Calculated properties

r2SCAN+SOC gives orthorhombic Ti₇HfC₂N₂ [No. 25] a density of electronic states g(E) within roughly 0.4 eV on either side of the Fermi level of 0.529 states/eV per atom.
r2SCAN+D3(BJ)-ATM gives tetragonal In₂AgNb [No. 123] a density of electronic states g(E) within roughly 0.4 eV on either side of the Fermi level of 0.314 states/eV per atom.
rev-vdW-DF2 gives selenium on the boron site in trigonal In₂Hf₄BN [No. 164] (1 in 4) a density of electronic states g(E) within roughly 0.4 eV on either side of the Fermi level of 0.372 states/eV per atom.
HISS gives Al substituting for Ge (site 3 of 3) in Rh4Ge3Si [Pm] (1 in 12) a density of electronic states g(E) within roughly 0.4 eV on either side of the Fermi level of 0.302 states/eV per atom.
AM05 predicts that gold on the platinum site in cubic Ag₃Pt [No. 221] (1 in 8) has a density of electronic states g(E) within roughly 0.4 eV on either side of the Fermi level of 0.301 states/eV per atom.
SG4 gives tin on the indium site in monoclinic InPtF₆ [No. 12] (1 in 4) a density of electronic states g(E) within roughly 0.4 eV on either side of the Fermi level of 0.272 states/eV per atom.
HISS gives Pt2Cu5Ge [Pbam] a density of electronic states g(E) within roughly 0.4 eV on either side of the Fermi level of 0.238 states/eV per atom.
BEEF-vdW gives Y2ZrN3 [I4/mmm] a density of electronic states g(E) within roughly 0.4 eV on either side of the Fermi level of 0.195 states/eV per atom.